[rev-vdW-DF2] monoclinic Ta2Fe2Te5Se [#6] (remark: doubtful: it includes the strain energy of another functional's geometry): alloy formation enthalpy from the P21/m parent compounds FeTaTe3 and FeTaSe3 = 5.246 meV per atom